DFT-r2SCAN gives orthorhombic Co3Ni5 in Pmm2 a shear modulus of 86.0 GPa, a modulus of elasticity of 229 GPa, a Poisson ratio of 0.33, a density of 9.23 g/cm3, a bulk modulus of 223 GPa and a universal anisotropy index A^U of 0.41.

DFT-r2SCAN gives triclinic B9HgRb2Se9 in P-1 a shear modulus of 4.5 GPa, a modulus of elasticity of 12.1 GPa, a Poisson ratio of 0.34, a density of 3.81 g/cm3, a bulk modulus of 10.4 GPa and a universal anisotropy index A^U of 3.6.

DFT-r2SCAN gives tetragonal Ta3Ti in P4/mmm a shear modulus of 51.5 GPa, a modulus of elasticity of 140 GPa, a Poisson ratio of 0.36, a density of 13.7 g/cm3, a bulk modulus of 166 GPa and a universal anisotropy index A^U of 0.29.

DFT-r2SCAN gives orthorhombic CoZn4Zr in Pmma a shear modulus of 48.3 GPa, a modulus of elasticity of 127 GPa, a Poisson ratio of 0.32, a density of 7.66 g/cm3, a bulk modulus of 116 GPa and a universal anisotropy index A^U of 1.9.

DFT-r2SCAN predicts that La2YRhAl3Si2 in Amm2 has a shear modulus of 51.6 GPa, a modulus of elasticity of 129 GPa, a Poisson ratio of 0.25, a density of 5.27 g/cm3, a bulk modulus of 82.9 GPa and a universal anisotropy index A^U of 1.3.

r2SCAN+rVV10 gives AgCd2GaSe4 in Cm a shear modulus of 14.2 GPa, a modulus of elasticity of 38.9 GPa, a Poisson ratio of 0.37, a density of 5.64 g/cm3, a bulk modulus of 50.8 GPa and a universal anisotropy index A^U of 0.39. Measurements on AgCd2GaSe4 (orthorhombic wurtzite superstructure) find a density of 5.763 g/cm³ (calculated from lattice parameters).

DFT-r2SCAN gives Zr2S3 in R-3 a shear modulus of 49.7 GPa, a modulus of elasticity of 124 GPa, a Poisson ratio of 0.24, a density of 4.39 g/cm3, a bulk modulus of 80.1 GPa and a universal anisotropy index A^U of 0.15. When Zr2S3 (phase not stated) is measured, the density is 4.29 g/cm³.

DFT-r2SCAN predicts that Ba6IrPtAu2 in R3 has a shear modulus of 9.6 GPa, a modulus of elasticity of 25.6 GPa, a Poisson ratio of 0.34, a density of 6.56 g/cm3, a bulk modulus of 26.4 GPa and a universal anisotropy index A^U of 0.27.

DFT-r2SCAN predicts that monoclinic As4HfNi2Pd2TiZr in Pm has a shear modulus of 65.2 GPa, a modulus of elasticity of 170 GPa, a Poisson ratio of 0.30, a density of 8.67 g/cm3, a bulk modulus of 141 GPa and a universal anisotropy index A^U of 0.12.

DFT-r2SCAN gives MgAgAu6 in P-6m2 a shear modulus of 24.9 GPa, a modulus of elasticity of 70.2 GPa, a Poisson ratio of 0.41, a density of 15.7 g/cm3, a bulk modulus of 132 GPa and a universal anisotropy index A^U of 0.24.

r2SCAN+rVV10 predicts that monoclinic Ca3Sb4Sr2 in P21/c has a shear modulus of 24.1 GPa, a modulus of elasticity of 60.4 GPa, a Poisson ratio of 0.25, a density of 4.54 g/cm3, a bulk modulus of 40.0 GPa and a universal anisotropy index A^U of 0.18.

DFT-r2SCAN gives cubic HoPt3 in Pm-3m a shear modulus of 80.2 GPa, a modulus of elasticity of 211 GPa, a Poisson ratio of 0.32, a density of 18.4 g/cm3, a bulk modulus of 194 GPa and a universal anisotropy index A^U of 0.26.

r2SCAN+rVV10 predicts that Sr3Si2P4 in C2/c has a shear modulus of 36.3 GPa, a modulus of elasticity of 89.0 GPa, a Poisson ratio of 0.22, a density of 3.29 g/cm3, a bulk modulus of 53.6 GPa and a universal anisotropy index A^U of 0.47.

r2SCAN+rVV10 gives monoclinic Se4TaZr in C2/m a shear modulus of 27.6 GPa, a modulus of elasticity of 67.2 GPa, a Poisson ratio of 0.22, a density of 6.87 g/cm3, a bulk modulus of 33.1 GPa and a universal anisotropy index A^U of 3.2.

DFT-r2SCAN predicts that orthorhombic AlHf3In2PdPt2 in Amm2 has a shear modulus of 71.2 GPa, a modulus of elasticity of 185 GPa, a Poisson ratio of 0.30, a density of 12.8 g/cm3, a bulk modulus of 152 GPa and a universal anisotropy index A^U of 0.54.

DFT-r2SCAN gives Sc6Pt5Ag in Immm a shear modulus of 37.8 GPa, a modulus of elasticity of 104 GPa, a Poisson ratio of 0.38, a density of 10.4 g/cm3, a bulk modulus of 139 GPa and a universal anisotropy index A^U of 0.71.

DFT-r2SCAN predicts that hexagonal GaNTa2 in P63/mmc has a shear modulus of 110 GPa, a modulus of elasticity of 286 GPa, a Poisson ratio of 0.30, a density of 13.6 g/cm3, a bulk modulus of 234 GPa and a universal anisotropy index A^U of 0.60.

DFT-r2SCAN gives monoclinic Se4VZr2 in C2/m a shear modulus of 45.7 GPa, a modulus of elasticity of 113 GPa, a Poisson ratio of 0.23, a density of 6.00 g/cm3, a bulk modulus of 70.5 GPa and a universal anisotropy index A^U of 0.52.

r2SCAN+U predicts that Li4PbMnO6 in C2 has a shear modulus of 48.2 GPa, a modulus of elasticity of 123 GPa, a Poisson ratio of 0.28, a density of 5.51 g/cm3, a bulk modulus of 90.7 GPa and a universal anisotropy index A^U of 2.6.

DFT-r2SCAN gives orthorhombic O6Pd3Y in Cmmm a shear modulus of 66.3 GPa, a modulus of elasticity of 179 GPa, a Poisson ratio of 0.35, a density of 6.97 g/cm3, a bulk modulus of 194 GPa and a universal anisotropy index A^U of 0.65.

DFT-r2SCAN predicts that double perovskite Sr2AlTaO6 in Fm-3m has a shear modulus of 119 GPa, a modulus of elasticity of 295 GPa, a Poisson ratio of 0.24, a density of 6.74 g/cm3, a bulk modulus of 188 GPa and a universal anisotropy index A^U of 0.08.

DFT-r2SCAN gives hexagonal CaNb3S6 in P6322 a shear modulus of 42.8 GPa, a modulus of elasticity of 106 GPa, a Poisson ratio of 0.24, a density of 4.04 g/cm3, a bulk modulus of 64.3 GPa and a universal anisotropy index A^U of 0.85.

DFT-r2SCAN gives monoclinic CsO12P4Pr in P21 a shear modulus of 27.7 GPa, a modulus of elasticity of 69.9 GPa, a Poisson ratio of 0.26, a density of 3.35 g/cm3, a bulk modulus of 48.3 GPa and a universal anisotropy index A^U of 0.24.

r2SCAN+rVV10 gives tetragonal Se3SnTl4 in I4/mcm a shear modulus of 18.5 GPa, a modulus of elasticity of 48.0 GPa, a Poisson ratio of 0.30, a density of 8.77 g/cm3, a bulk modulus of 39.5 GPa and a universal anisotropy index A^U of 0.26. In experiments on Se3SnTl4 (P4/ncc), the density is 8.43 g/cm³ (calculated from X-ray cell).